| formula | symmetry | case | method | remark | result |
|---|---|---|---|---|---|
| H-capped silicon (100)-(2×1) surface, one H on each atom of the dimers | - | reaction Si-H* + SiHCl3 → Si-SiHCl2* + HCl, surface cell area 1.18 nm² | optB88-vdW//r2SCAN+rVV10 | not checked against measurements | ΔE_rxn (separated reactants → adsorbed products) 0.29 eV; overall reaction energy, separated reactants to separated products 0.46 eV; desorption energy of the gaseous by-product 0.18 eV |
| amorphous In-Ga-Zn-O (In:Ga:Zn = 4:2:3) | - | Zn atom (bonded to 4 O; to 5 O without the defect; 2.37 Å from the defect) at an O vacancy holding two H (charge +2; as one H on metal and a hydroxyl; the missing O was bonded to 1 In, 1 Ga and 2 Zn; nearest metals Ga at 1.8 Å, Zn at 2.1 Å, In at 2.5 Å, Zn at 2.9 Å and Zn at 3.5 Å) | LAK on r2SCAN geometries | such values missed their lab check; a learned potential made the glass | C_Q (e²qQ/h) of ⁶⁷Zn -14.4 MHz |
| surface reaction SiClF* → SiCl* + F* on the Si-terminated IrSi(011) surface (axes b < a < c) | - | - | r2SCAN+rVV10//rev-vdW-DF2 | the same calculation in rev-vdW-DF2 missed its lab check | activation barrier relative to the adsorbed reactant 0.48 eV |
| amorphous SiO2 with 4.1 OH per nm² | - | reaction O-H* + Hf(NMe2)4 → O-Hf(NMe2)3* + HNMe2 (Hf(NMe2)4 = tetrakis(dimethylamido)hafnium) at a full inhibitor layer of dichlorodimethylsilane (bound by SiMe2Cl2 + H* → SiC2H6Cl* + HCl; 2.8 per nm²), 1.45 nm² cell | r2SCAN+rVV10 | not checked against measurements; one patch of a glass that a learned potential made; the slab has a lower form | ΔE_rxn (separated reactants → adsorbed products) -1.33 eV; overall reaction energy, separated reactants to separated products -0.91 eV |
| gas-phase ligand exchange between Pt(CH3)2(CO)2 and SiH2Cl2 to form Pt(CH3)Cl(CO)2 and SiH2ClCH3 | - | - | ωB97X-D3(BJ) | - | Pt–C bond distance (reacting bond, first reactant) 2.09 Å; Pt–C Mayer bond order in the first reactant (reacting bond) 0.88; first reactant's Hirshfeld charge on platinum 0.27 e; r(Si-Cl) for the reacting bond of reactant 2 2.04 Å; MBO(Si–Cl) for the reacting bond in the second reactant 1.18; Hirshfeld (stockholder) charge of silicon in the second reactant 0.35 e |
| ZnInGaO4 | R3m | B on Ga's site, ordered model, neutral, 1e20 defects/cm³, averaged over directions | PBEsol (partly with r2SCAN force constants) + T-matrix and Boltzmann transport | the same calculation in r2SCAN missed its lab check; the real, disordered material conducts heat much less well | lattice thermal conductivity κ_L at 300 K for a boundary mean free path of 20 nm 4.56 W m⁻¹ K⁻¹; lattice thermal conductivity κ_L at 300 K for a boundary mean free path of 100 nm 7.76 W m⁻¹ K⁻¹; lattice thermal conductivity κ_L at 300 K for a boundary mean free path of 1000 nm 13.3 W m⁻¹ K⁻¹ |
| hydroxylated m-HfO2(-111) slab with 2.3 singly coordinated and 2.3 bridge-bonded OH groups per nm² of surface | - | C atom (in C7H9Ru; bonded to H, 2 C and Ru; one of 4 alike) of the adsorbed product of the step O-H* + Ru(EtCp)(dmpd) → O-Ru(EtCp)* + Hdmpd (dmpd = 2,4-dimethylpentadienyl), at a coverage of 0.76/nm² | HSE06 ΔSCF on r2SCAN+rVV10 geometries | not checked against measurements; the product may have lower forms | core-level C 1s binding-energy shift (relative to C bonded to H, 2 C and Ru in gaseous Ru(EtCp)(dmpd), 1.42, 1.43 and 2.20 Å from its heavy neighbours) 0.11 eV |
| gas-phase reaction SnCl3(NHiPr) → SnCl3(NH2) + propene | - | - | CCSD(T)//PBE0-D3(BJ) | not checked against measurements | one-step enthalpic barrier at 298 K 279.3 kJ/mol |
| bare Ru(0001) | - | reaction Ta(NMe2)5 → C10H29N5Ta* + H* (by C-H scission; Ta(NMe2)5 = pentakis(dimethylamido)tantalum) at a full inhibitor layer of (dimethylamino)trimethylsilane (bound by SiMe3(NMe2) → SiC5H14N* + ½ H2; 1.9 per nm²), less one molecule per cell,, 1.57 nm² cell | r2SCAN+rVV10 | not checked against measurements | apparent barrier (transition state vs. separated reactants) -0.61 eV; ΔE‡ (from the adsorbed state) 0.86 eV; shift of the transition-state energy by the inhibitor, inhibited less uninhibited surface, each at its best site 1.54 eV; ΔE_rxn (separated reactants → adsorbed products) -1.70 eV |
| gas-phase ligand exchange Mo(CH2CHCH2)Cp(CO)2 + BH3 → MoHCp(CO)2 + BH2CH2CHCH2 | - | - | ωB97M-V//ωB97X-D3(BJ) | - | transmission coefficient κ (Eckart tunneling, highest TS, 100 °C) 1; transmission coefficient κ (Eckart tunneling, highest TS, 200 °C) 1; transmission coefficient κ (Eckart tunneling, highest TS, 300 °C) 1; transmission coefficient κ (Eckart tunneling, highest TS, 400 °C) 1 |
| aqueous cleavage of the Si-O bond of Si(CH3)3-OSiH3 (a cluster model of a low-k organosilicate) by water (helped by H2PO4⁻) | - | 3 extra explicit H2O, [etchant] = 1 M, direct route, no adduct | ωB97M-V/SMD//B3LYP-D4 | this method missed its lab check | reactant complex (RC) electronic energy relative to infinitely separated reactants -30.4 kJ/mol; electronic energy of the transition state relative to the separated reactants (Si-O forms, Si-O breaks and 4 H transfers) 83.3 kJ/mol; electronic energy of the exit-channel complex relative to the separated-reactant asymptote -20.6 kJ/mol |
| silyl-transfer reaction SiH(CH3)3 + Si2H6 → CH3Si(CH3)2SiH3 + SiH4 in the gas phase | - | - | PW6B95-D3(BJ)//ωB97X-D3(BJ) | not checked against measurements | Δ_rH(298 K) 3.1 kJ/mol |
| La-substituted wurtzite GaN (16.7% cation-site substitution) | - | (0001) epitaxial film, biaxial strain of -3%, alloy modelled by one Ga40La8N48 SQS, spatially uniform P reversal passing through hexagonal BN-like layers | r2SCAN | not checked against measurements | switching barrier E_b 439.6 meV per formula unit; ΔE between final and initial polarization states, E_final − E_initial, with dopants kept on their original sites 11.5 meV per formula unit; spontaneous polarization P_s (half the switched charge along c) 132.5 μC/cm² |
| Rh(PF3) adsorbed on Rh(111) | - | - | rev-vdW-DF2 | some starts fell apart, so it may be short-lived | q_Bader(ads) -0.02 e; ΔΦ upon adsorption (1 adsorbate per 1.01 nm²) 0.05 eV; highest harmonic vibrational frequency of the adsorbate 819 cm^-1 |
| gas-phase dissociation Ti(iPr)(OMe)3 → Ti(iPr)(OMe)2 + OCH3 | - | - | B2GP-PLYP-D3(BJ)//ωB97X-D3(BJ) | not checked against measurements | bond dissociation energy at 0 K 4.63 eV |
| the reaction NH2N* → NH2* + N* on Mo/N-terminated β-Mo2N(001) | - | - | r2SCAN+rVV10//rev-vdW-DF2 | not checked against measurements | ΔE_rxn (species adsorbed separately) -1.84 eV |
| a-TiO2 slab with 4.1 surface OH per nm² | - | reaction O-H* + Ru(chd)(CO)3 → O-Ru(CO)3(chd·H)* (Ru(chd)(CO)3 = tricarbonyl(1,3-cyclohexadiene)ruthenium), 10 Pa gas pressure, 1.46 nm² cell | transition-state theory on HSE06-D3(BJ)//r2SCAN+rVV10 | r2SCAN+rVV10 missed its lab check on sticking probabilities; one patch of a glass that a learned potential made | Arrhenius activation energy of the surface reaction starting from the adsorbed state at 250 °C 0.83 eV; log10 k_fwd (k_fwd in s⁻¹, adsorbed reactant) at 250 °C 4.0; log10(k_−1/s⁻¹) for the reverse step at 250 °C 5.9; log10 of forward reaction events per site per second at 250 °C, disregarding the reverse reaction -0.2 |
| hexagonal La2O3 | - | Si at the La position (Si_La), lowest-energy configuration for each charge state | DD-r2SCAN | not checked against measurements | trap level E_t − E_v (-1/+1) 5.27 eV; pressure coefficient of ε(+1/-1) − E_V 20 meV/GPa; pressure coefficient of the depth of the (+1/-1) charge transition level below the conduction band edge -17 meV/GPa |
| the reactant complex of the gas-phase insertion SiBr4 + SiH2 → SiH2BrSiBr3 | - | singlet | ωB97X-D3(BJ) | - | d(Si–Br) for the bond broken by the reaction 2.22 Å; Mayer bond order for the silicon–bromine bond that undergoes cleavage in the reaction 1.07; silicon–silicon distance for the bond formed by the reaction 3.54 Å; Si–Si Mayer bond order (bond formed in the reaction) 0.05; Si-Br bond distance (bond that forms during the reaction) 2.63 Å; Mayer bond order of the new Si–Br bond made by the reaction 0.43 |
| OH-covered wurtzite CoO(0001) (5.7 bridging OH/nm²) as a model for the native oxide on Co | - | reaction HfCl4 → HfCl3* + Cl* at a full inhibitor layer of butanethiol (bound by BuSH + OH* → C4H9S* + H2O; 5.7 per nm²), less one molecule per cell,, surface cell area 1.40 nm² | rev-vdW-DF2//r2SCAN+rVV10 | not checked against measurements; in the adsorbed product the ligand only bridges to the surface; other bonds change too; this method nearly closes the oxide's gap | ΔE_rxn (separated reactants → adsorbed products) -0.60 eV |
| one extra H2O molecule (intact or dissociated into two OH groups) in amorphous In-Ga-Zn-O (In:Ga:Zn = 10:1:1) | - | at a site beside a void where it rests at charge 0 as two hydroxyls, with O bonded to In at 2.18 Å, In at 2.29 Å, In at 2.45 Å, and O bonded to Zn at 2.07 Å, In at 2.29 Å, In at 2.44 Å, Fermi level at the conduction band minimum, against water vapour | HISS | a learned potential made the glass; not checked against measurements, and a related check on crystals missed; without dispersion; one site in one model; includes a lasting rearrangement of the glass | E_form, charge state 0 -1.41 eV |
| zinc-blende Si0.5Ge0.5 | - | vacancy–H defect pair (V_Si–H_i), an ordered alloy, charge -2, spin 1/2, about Cs symmetry, nucleus: Si with 4 Ge at 2.40 Å, 6.22 Å from the atom with the most spin, mean of 2 alike | HSE06 | - | site spin magnetisation (Voronoi-cell integration) 0.008 electrons; spin-up minus spin-down s occupation in the atom's PAW sphere 0.001 electrons; l = 1 component of the spin population in the atom's PAW sphere 0.003 electrons |
| gaseous GeMe3(OMe)⁺ | - | doublet, cation of: methoxytrimethylgermane | ωB97X-D3(BJ) | - | vibrational zero-point energy 4.082 eV |
| wet-etch step in which NH3 in water breaks the Si-O bond of the SiO2 cluster model Si(OH)3-OSi(OH)3 | - | 3 added explicit waters, c(etchant) = 1 mol/L, along the associative path | LC-ωPBE-D3(BJ)/SMD//B3LYP-D4 | this method missed its lab check | activation free energy at 25 °C (largest rise from the reactants or any earlier minimum) 100.0 kJ/mol; log₁₀(k_TST/s⁻¹) per bond (25 °C, [etchant] = 1 M) -4.7 |